Relaxed structures from a DFT study of these cases:
- atomic F on the W(100) surface; 1.2 F atoms/nm²
- subsurface interstitial F under the W(100) surface; 1.2 F atoms/nm²
- inward diffusion of F at the W(100) surface; 1.2 F atoms/nm²
- outward diffusion of F at the W(100) surface; 1.2 F atoms/nm²
- the transition state for diffusion of F into the W(100) surface; 1.2 F atoms/nm²

They can include metastable forms, forms that only their symmetry keeps from distorting, and reference structures, such as a clean host or a free molecule. Many lattices were held, and may come from another functional. Learned potentials proposed many of the starting structures, and made any amorphous part.

A slab (1 F and 56 W atoms), relaxed in rev-vdW-DF2 with the first 16 atoms held:
57
Lattice="8.9724 0 0 0 8.9724 0 0 0 23" pbc="T T F"
W 2.243 0 5.5
W 6.729 0 5.5
W 0 2.243 5.5
W 4.486 2.243 5.5
W 2.243 4.486 5.5
W 6.729 4.486 5.5
W 0 6.729 5.5
W 4.486 6.729 5.5
W 0 0 7.086
W 4.486 0 7.086
W 2.243 2.243 7.086
W 6.729 2.243 7.086
W 0 4.486 7.086
W 4.486 4.486 7.086
W 2.243 6.729 7.086
W 6.729 6.729 7.086
W 2.245 0 8.662
W 6.732 0.001 8.66
W 4.482 2.243 8.66
W 8.971 2.243 8.66
W 2.246 4.486 8.661
W 6.732 4.485 8.66
W 4.486 6.729 8.662
W 8.971 6.729 8.663
W 4.485 0.001 10.248
W 6.727 2.243 10.246
W 4.486 4.485 10.248
W 2.241 6.729 10.248
W 6.728 6.729 10.247
W 0.002 -0.001 10.251
W 2.24 2.243 10.256
W 0.002 4.487 10.251
W 2.256 0.003 11.827
W 6.746 0.004 11.813
W 4.476 2.243 11.813
W 8.954 2.244 11.823
W 2.256 4.483 11.827
W 6.747 4.482 11.813
W 4.47 6.729 11.818
W 8.958 6.73 11.815
W 0.03 0.011 13.432
W 4.529 0.005 13.416
W 2.189 2.243 13.444
W 6.692 2.243 13.428
W 0.03 4.476 13.432
W 4.528 4.48 13.418
W 2.204 6.729 13.417
W 6.695 6.729 13.409
W 4.243 2.241 14.881
W 2.515 4.539 14.9
W 6.934 4.511 14.867
W 4.257 6.731 14.901
W 8.736 6.731 14.881
W 2.515 8.92 14.9
W 6.933 8.948 14.866
W 8.761 2.244 14.998
F 8.954 2.245 16.906

A slab (1 F and 56 W atoms), relaxed in rev-vdW-DF2 with the first 16 atoms held:
57
Lattice="8.9724 0 0 0 8.9724 0 0 0 23" pbc="T T F"
W 2.243 0 5.5
W 6.729 0 5.5
W 0 2.243 5.5
W 4.486 2.243 5.5
W 2.243 4.486 5.5
W 6.729 4.486 5.5
W 0 6.729 5.5
W 4.486 6.729 5.5
W 0 0 7.086
W 4.486 0 7.086
W 2.243 2.243 7.086
W 6.729 2.243 7.086
W 0 4.486 7.086
W 4.486 4.486 7.086
W 2.243 6.729 7.086
W 6.729 6.729 7.086
W 2.245 0 8.66
W 6.731 0 8.663
W 4.485 2.244 8.661
W 8.969 2.243 8.662
W 2.244 4.485 8.661
W 6.732 4.487 8.662
W 4.484 6.729 8.66
W 8.971 6.73 8.663
W 0.001 0 10.249
W 4.488 0.001 10.248
W 2.241 2.244 10.249
W 4.488 4.486 10.249
W 2.241 6.728 10.248
W 6.729 6.729 10.249
W 6.728 2.244 10.254
W 0.001 4.485 10.254
W 6.743 0.003 11.826
W 4.471 2.242 11.822
W 8.958 2.244 11.823
W 2.258 4.487 11.822
W 6.744 4.485 11.823
W 4.472 6.731 11.812
W 8.958 6.727 11.826
W 2.257 8.97 11.811
W 0.039 0.004 13.419
W 4.517 0.005 13.421
W 2.216 2.235 13.414
W 6.668 2.245 13.437
W 0.061 4.485 13.437
W 4.513 4.493 13.414
W 2.211 6.725 13.421
W 6.69 6.725 13.419
W 8.707 2.231 14.889
W 4.232 2.294 14.942
W 2.497 4.434 14.941
W 6.995 4.498 14.889
W 4.255 6.765 14.878
W 8.725 6.763 14.9
W 2.473 8.937 14.878
W 6.977 8.941 14.901
F 3.361 3.361 16.598

A slab (1 F and 56 W atoms), relaxed in rev-vdW-DF2 with the first 16 atoms held:
57
Lattice="8.9724 0 0 0 8.9724 0 0 0 23" pbc="T T F"
W 2.243 0 5.5
W 6.729 0 5.5
W 0 2.243 5.5
W 4.486 2.243 5.5
W 2.243 4.486 5.5
W 6.729 4.486 5.5
W 0 6.729 5.5
W 4.486 6.729 5.5
W 0 0 7.086
W 4.486 0 7.086
W 2.243 2.243 7.086
W 6.729 2.243 7.086
W 0 4.486 7.086
W 4.486 4.486 7.086
W 2.243 6.729 7.086
W 6.729 6.729 7.086
W 2.244 0.003 8.667
W 6.733 -0.001 8.672
W -0.001 2.241 8.67
W 4.489 2.244 8.659
W 2.24 4.486 8.661
W 6.729 4.484 8.663
W 4.487 6.73 8.661
W 8.969 6.73 8.669
W 4.497 4.475 10.152
W 4.487 0.017 10.254
W 2.245 2.247 10.273
W 6.734 2.24 10.267
W 8.953 4.487 10.257
W 2.239 6.732 10.269
W 6.726 6.726 10.274
W 0.005 8.971 10.262
W 2.234 0.007 11.835
W 0.002 2.22 11.846
W 4.495 2.183 11.842
W 2.117 4.467 11.831
W 8.964 6.746 11.843
W 4.499 6.853 11.828
W 6.766 8.971 11.847
W 6.787 4.475 11.857
F 4.211 4.756 12.269
W 0.019 4.479 13.412
W 0.044 8.963 13.448
W 4.503 8.957 13.403
W 2.273 2.28 13.505
W 6.702 2.251 13.453
W 2.224 6.738 13.496
W 6.68 6.712 13.498
W 4.648 4.339 14.283
W 2.364 0.086 14.895
W 6.932 0.089 14.925
W 8.774 2.179 14.928
W 2.165 4.519 14.917
W 8.79 6.697 14.913
W 4.409 6.827 14.931
W 4.507 1.914 15.057
W 7.083 4.469 15.073

A slab (1 F and 56 W atoms), relaxed in rev-vdW-DF2 with the first 16 atoms held:
57
Lattice="8.9724 0 0 0 8.9724 0 0 0 23" pbc="T T F"
W 2.243 0 5.5
W 6.729 0 5.5
W 0 2.243 5.5
W 4.486 2.243 5.5
W 2.243 4.486 5.5
W 6.729 4.486 5.5
W 0 6.729 5.5
W 4.486 6.729 5.5
W 0 0 7.086
W 4.486 0 7.086
W 2.243 2.243 7.086
W 6.729 2.243 7.086
W 0 4.486 7.086
W 4.486 4.486 7.086
W 2.243 6.729 7.086
W 6.729 6.729 7.086
W 4.491 2.235 8.649
W 2.238 4.494 8.649
W 6.731 0.001 8.679
W 8.95 2.238 8.66
W 6.752 4.491 8.66
W 8.97 6.728 8.679
W 4.491 6.752 8.663
W 2.238 8.949 8.663
W 2.12 2.115 10.17
W 4.609 4.614 10.17
W 6.734 2.238 10.282
W 8.968 4.491 10.282
W 2.236 6.737 10.284
W 6.74 6.745 10.276
W 4.493 8.964 10.284
W 8.962 8.957 10.276
F 3.365 3.365 11.229
W 2.268 0.007 11.884
W 8.955 2.253 11.872
W 6.746 4.476 11.871
W 4.461 6.722 11.884
W 8.932 6.746 11.868
W 6.77 8.956 11.868
W 4.673 2.034 12.022
W 2.056 4.695 12.023
W 2.158 2.251 13.529
W 4.571 4.478 13.528
W 6.703 6.741 13.457
W 0.026 8.961 13.457
W 6.767 2.234 13.556
W 8.935 4.495 13.556
W 2.181 6.787 13.551
W 4.548 8.914 13.551
W 6.993 0.023 14.983
W 2.438 0.117 14.986
W 8.923 2.109 14.975
W 4.226 2.204 14.982
W 2.504 4.525 14.982
W 6.778 4.619 14.974
W 4.291 6.611 14.986
W 8.709 6.707 14.983

A slab (1 F and 56 W atoms), relaxed in rev-vdW-DF2 with the first 16 atoms held:
57
Lattice="8.9724 0 0 0 8.9724 0 0 0 23" pbc="T T F"
W 2.243 0 5.5
W 6.729 0 5.5
W 0 2.243 5.5
W 4.486 2.243 5.5
W 2.243 4.486 5.5
W 6.729 4.486 5.5
W 0 6.729 5.5
W 4.486 6.729 5.5
W 0 0 7.086
W 4.486 0 7.086
W 2.243 2.243 7.086
W 6.729 2.243 7.086
W 0 4.486 7.086
W 4.486 4.486 7.086
W 2.243 6.729 7.086
W 6.729 6.729 7.086
W 0.044 2.29 8.48
W 4.45 2.242 8.668
W 2.245 4.487 8.687
W 6.726 4.489 8.679
W 4.482 6.726 8.679
W 8.971 6.693 8.67
W 6.7 8.943 8.672
W 2.249 8.968 8.677
F 8.425 1.689 10.342
W 2.26 2.258 10.291
W 6.499 2.32 10.282
W 0.017 4.509 10.3
W 4.467 4.508 10.281
W 2.265 6.706 10.287
W 6.71 6.715 10.28
W 0.083 8.738 10.281
W 4.475 8.95 10.278
W 2.265 0.01 11.884
W 4.434 2.246 11.879
W 2.268 4.491 11.886
W 6.755 4.493 11.884
W 4.474 6.731 11.863
W 8.964 6.695 11.894
W 6.715 8.935 11.889
W 0.056 2.343 12.178
W 4.523 0.003 13.476
W 6.646 2.252 13.497
W 4.531 4.496 13.473
W 2.226 6.736 13.482
W 6.691 6.729 13.48
W 0.05 8.96 13.497
W 2.25 2.254 13.551
W 0.068 4.528 13.572
W 6.983 0.007 14.972
W 4.31 2.248 14.97
W 8.651 2.25 15.009
W 2.549 4.523 14.996
W 6.952 4.488 14.981
W 4.263 6.74 14.959
W 8.702 6.776 14.983
W 2.513 8.951 14.978

A slab (1 F and 56 W atoms), relaxed in rev-vdW-DF2 with the first 16 atoms held:
57
Lattice="8.9724 0 0 0 8.9724 0 0 0 23" pbc="T T F"
W 2.243 0 5.5
W 6.729 0 5.5
W 0 2.243 5.5
W 4.486 2.243 5.5
W 2.243 4.486 5.5
W 6.729 4.486 5.5
W 0 6.729 5.5
W 4.486 6.729 5.5
W 0 0 7.086
W 4.486 0 7.086
W 2.243 2.243 7.086
W 6.729 2.243 7.086
W 0 4.486 7.086
W 4.486 4.486 7.086
W 2.243 6.729 7.086
W 6.729 6.729 7.086
W 6.729 0 8.68
W 4.504 2.239 8.664
W 8.964 2.235 8.656
W 2.252 4.494 8.656
W 6.711 4.49 8.664
W 4.486 6.73 8.68
W 8.967 6.751 8.664
W 2.249 8.951 8.664
W 2.355 2.13 10.163
W 8.86 4.6 10.162
W 6.715 2.237 10.28
W 4.501 4.492 10.28
W 2.246 6.74 10.281
W 6.716 6.738 10.277
W 4.5 8.964 10.277
W 8.97 8.961 10.281
F 1.122 3.366 11.294
W 2.246 0.014 11.883
W 4.453 2.256 11.886
W 6.763 4.474 11.886
W 8.97 6.716 11.883
W 4.506 6.764 11.872
W 6.71 8.938 11.871
W 8.738 2.047 12.011
W 2.479 4.683 12.014
W 6.627 2.213 13.538
W 4.591 4.516 13.539
W 6.698 6.733 13.474
W 2.219 6.79 13.523
W 0.025 8.913 13.522
W 4.518 8.969 13.474
W 2.214 2.237 13.556
W 0.03 4.493 13.556
W 2.507 0.053 15.004
W 4.226 2.238 14.991
W 8.693 2.189 14.976
W 2.524 4.54 14.976
W 6.992 4.491 14.991
W 8.708 6.677 15.004
W 4.265 6.784 14.989
W 6.952 8.918 14.989

A slab (1 F and 56 W atoms), relaxed in rev-vdW-DF2 with the first 16 atoms held:
57
Lattice="8.9724 0 0 0 8.9724 0 0 0 23" pbc="T T F"
W 2.243 0 5.5
W 6.729 0 5.5
W 0 2.243 5.5
W 4.486 2.243 5.5
W 2.243 4.486 5.5
W 6.729 4.486 5.5
W 0 6.729 5.5
W 4.486 6.729 5.5
W 0 0 7.086
W 4.486 0 7.086
W 2.243 2.243 7.086
W 6.729 2.243 7.086
W 0 4.486 7.086
W 4.486 4.486 7.086
W 2.243 6.729 7.086
W 6.729 6.729 7.086
W 6.776 0.044 8.49
W 2.209 0 8.666
W 0 2.246 8.686
W 4.481 2.248 8.676
W 2.24 4.483 8.677
W 6.73 4.45 8.668
W 0.002 6.726 8.679
W 4.455 6.699 8.671
W 0.03 0.019 10.291
W 4.263 0.078 10.275
W 2.22 2.266 10.281
W 6.743 2.268 10.294
W 0.021 4.468 10.28
W 4.464 4.471 10.281
W 6.801 6.497 10.282
W 2.223 6.71 10.279
F 6.186 8.423 10.361
W 2.228 0.007 11.88
W 4.483 2.247 11.88
W 8.967 2.259 11.888
W 2.254 4.485 11.864
W 6.747 4.454 11.89
W 4.431 6.69 11.881
W 8.955 6.741 11.888
W 6.868 0.101 12.17
W 4.508 0.005 13.474
W 2.215 2.261 13.476
W 0.043 4.496 13.474
W 4.519 4.479 13.484
W 2.201 6.721 13.478
W 6.686 6.717 13.496
W 0.11 0.022 13.559
W 6.694 2.291 13.564
W 7.043 0.036 15.007
W 4.229 2.226 14.969
W 8.761 2.296 15.005
W 2.489 4.491 14.956
W 7.007 4.542 14.987
W 4.234 6.732 14.957
W 8.716 6.73 14.983
W 2.507 8.964 14.964

A slab (1 F and 56 W atoms), relaxed in rev-vdW-DF2 with the first 16 atoms held:
57
Lattice="8.9724 0 0 0 8.9724 0 0 0 23" pbc="T T F"
W 2.243 0 5.5
W 6.729 0 5.5
W 0 2.243 5.5
W 4.486 2.243 5.5
W 2.243 4.486 5.5
W 6.729 4.486 5.5
W 0 6.729 5.5
W 4.486 6.729 5.5
W 0 0 7.086
W 4.486 0 7.086
W 2.243 2.243 7.086
W 6.729 2.243 7.086
W 0 4.486 7.086
W 4.486 4.486 7.086
W 2.243 6.729 7.086
W 6.729 6.729 7.086
W 2.242 -0.001 8.66
W 0.001 2.244 8.66
W 4.487 2.246 8.661
W 2.244 4.485 8.66
W 6.731 4.484 8.662
W 4.485 6.731 8.662
W 8.971 6.73 8.66
W 6.728 8.97 8.66
W 4.483 0.002 10.247
W 2.247 2.245 10.25
W 6.732 2.241 10.248
W 0.002 4.486 10.249
W 2.241 6.73 10.249
W 8.969 8.971 10.249
W 4.49 4.491 10.251
W 6.726 6.725 10.251
W 0.005 2.255 11.82
W 4.497 2.264 11.812
W 2.247 4.487 11.812
W 6.744 4.467 11.824
W 4.472 6.748 11.824
W 8.968 6.728 11.812
W 2.238 8.961 11.82
W 6.718 8.951 11.812
W 4.464 0.049 13.42
W 8.946 0.007 13.411
W 2.269 2.236 13.411
W 6.753 2.194 13.42
W 0.021 4.5 13.446
W 4.503 4.532 13.424
W 2.222 6.715 13.446
W 6.712 6.683 13.424
W 0.061 2.33 14.925
W 4.573 2.491 14.888
W 6.809 4.217 14.905
W 2.303 4.309 14.861
W 8.914 6.908 14.861
W 4.404 6.999 14.905
W 6.642 8.724 14.888
W 2.181 8.886 14.925
F 1.123 1.122 16.393

A slab (1 F and 56 W atoms), relaxed in rev-vdW-DF2 with the first 16 atoms held:
57
Lattice="8.9724 0 0 0 8.9724 0 0 0 23" pbc="T T F"
W 2.243 0 5.5
W 6.729 0 5.5
W 0 2.243 5.5
W 4.486 2.243 5.5
W 2.243 4.486 5.5
W 6.729 4.486 5.5
W 0 6.729 5.5
W 4.486 6.729 5.5
W 0 0 7.086
W 4.486 0 7.086
W 2.243 2.243 7.086
W 6.729 2.243 7.086
W 0 4.486 7.086
W 4.486 4.486 7.086
W 2.243 6.729 7.086
W 6.729 6.729 7.086
W 6.732 4.477 8.641
W 4.477 6.733 8.641
W 2.239 0.003 8.668
W 6.734 0.003 8.661
W 0.003 2.238 8.669
W 4.484 2.243 8.663
W 2.244 4.484 8.662
W 0.003 6.734 8.66
W 2.241 2.241 10.246
W 6.732 2.227 10.245
W 4.483 4.483 10.247
W 2.227 6.733 10.246
W 6.737 6.738 10.214
W 0 0 10.275
W 4.492 0.008 10.256
W 0.009 4.492 10.254
W 6.796 4.45 11.712
W 4.451 6.793 11.715
W 2.247 0.014 11.836
W 0.013 2.249 11.836
W 4.467 2.248 11.845
W 2.249 4.468 11.843
W 8.916 6.756 11.878
W 6.756 8.919 11.88
F 5.803 5.798 13.018
W 2.213 2.217 13.433
W 6.728 2.277 13.353
W 2.272 6.728 13.352
W 0.046 0.046 13.518
W 8.945 4.574 13.482
W 4.573 8.939 13.484
W 4.386 4.383 13.579
W 7.031 7.04 14.146
W 6.807 0.39 15.045
W 4.269 2.221 14.968
W 8.917 2.444 14.979
W 2.247 4.291 14.967
W 0.38 6.815 15.041
W 2.452 8.927 14.981
W 6.874 4.061 15.104
W 4.048 6.849 15.104

A slab (1 F and 56 W atoms), relaxed in rev-vdW-DF2 with the first 16 atoms held:
57
Lattice="8.9724 0 0 0 8.9724 0 0 0 23" pbc="T T F"
W 2.243 0 5.5
W 6.729 0 5.5
W 0 2.243 5.5
W 4.486 2.243 5.5
W 2.243 4.486 5.5
W 6.729 4.486 5.5
W 0 6.729 5.5
W 4.486 6.729 5.5
W 0 0 7.086
W 4.486 0 7.086
W 2.243 2.243 7.086
W 6.729 2.243 7.086
W 0 4.486 7.086
W 4.486 4.486 7.086
W 2.243 6.729 7.086
W 6.729 6.729 7.086
W 2.244 0.002 8.67
W 0 2.241 8.667
W 4.483 2.243 8.672
W 2.246 4.485 8.669
W 6.728 4.485 8.661
W 0.002 6.73 8.661
W 4.487 6.731 8.662
W 6.727 8.971 8.659
W 6.72 6.74 10.152
W 4.482 0.002 10.266
W 2.239 2.244 10.262
W 6.73 2.227 10.255
W 0.004 4.484 10.271
W 4.49 4.489 10.273
W 2.26 6.727 10.258
W 8.971 8.969 10.273
W 2.242 0.023 11.845
W 6.724 0.063 11.838
W 0.012 2.238 11.836
W 4.451 2.243 11.846
W 6.719 4.366 11.831
W 2.25 4.467 11.843
W 0.118 6.747 11.834
W 4.426 6.737 11.85
F 6.976 6.479 12.284
W 6.716 2.257 13.403
W 2.227 6.734 13.406
W 2.203 2.25 13.451
W 0.015 4.481 13.502
W 4.535 4.501 13.497
W 8.944 8.936 13.507
W 4.52 8.957 13.453
W 6.599 6.862 14.312
W 2.442 0.05 14.922
W 4.298 2.151 14.919
W 8.86 2.161 14.892
W 6.792 4.374 14.94
W 2.418 4.524 14.909
W 0.103 6.702 14.933
W 6.706 0.323 15.052
W 4.147 6.742 15.058

A slab (1 F and 56 W atoms), relaxed in rev-vdW-DF2 with the first 16 atoms held:
57
Lattice="8.9724 0 0 0 8.9724 0 0 0 23" pbc="T T F"
W 2.243 0 5.5
W 6.729 0 5.5
W 0 2.243 5.5
W 4.486 2.243 5.5
W 2.243 4.486 5.5
W 6.729 4.486 5.5
W 0 6.729 5.5
W 4.486 6.729 5.5
W 0 0 7.086
W 4.486 0 7.086
W 2.243 2.243 7.086
W 6.729 2.243 7.086
W 0 4.486 7.086
W 4.486 4.486 7.086
W 2.243 6.729 7.086
W 6.729 6.729 7.086
W 2.243 0.001 8.671
W 6.729 0 8.66
W 0.001 2.243 8.671
W 4.485 2.243 8.671
W 2.243 4.485 8.671
W 6.729 4.486 8.661
W 0 6.729 8.66
W 4.486 6.729 8.661
W 6.73 6.73 10.148
W 0 0 10.267
W 4.486 -0.001 10.268
W 2.243 2.243 10.267
W 6.729 2.242 10.256
W 4.487 4.487 10.269
W 8.971 4.486 10.268
W 2.242 6.729 10.256
W 2.243 0.037 11.845
W 6.73 0.07 11.833
W 0.037 2.243 11.845
W 4.447 2.243 11.845
W 2.243 4.447 11.845
W 6.73 4.413 11.836
W 0.07 6.73 11.833
W 4.413 6.73 11.836
F 6.709 6.714 12.41
W 6.728 2.242 13.345
W 2.242 6.728 13.345
W 2.242 2.242 13.527
W 4.503 4.504 13.491
W 8.952 4.506 13.489
W 4.505 8.952 13.489
W 8.951 8.95 13.487
W 6.73 6.729 14.466
W 4.622 2.241 14.882
W 8.831 2.242 14.883
W 2.242 4.623 14.883
W 2.241 8.832 14.883
W 6.731 0.263 15.014
W 6.73 4.222 15.015
W 0.264 6.73 15.015
W 4.221 6.731 15.015
